Computed values

At the rev-vdW-DF2//r²SCAN+rVV10 level, MoO2Cl2 adsorbed on a full inhibitor layer of aniline (bound by aniline → C6H6N* + ½ H2; 2.0 per nm²) on bare tungsten(110) (cell footprint 1.48 nm²) (remark: not checked against measurements) shows a molecular adsorption energy (negative if bound) of -4.00 eV.

At the HSE06-D3(BJ)//r²SCAN+rVV10 level, RuO4 adsorbed on a full inhibitor layer of bis(dimethylamino)dimethylsilane (bound by SiMe2(NMe2)2 + H* → SiC4H12N* + C2H7N; 0.7 per nm²) on SiOCH model surface of methylated a-SiO₂ (2.8 Si-CH₃/nm², 1.4 OH/nm²) (cell footprint 1.45 nm²) (remark: not checked against measurements; one patch of a glass that a learned potential made; the slab may have a lower form) shows a molecular adsorption energy (negative if bound) of -0.48 eV.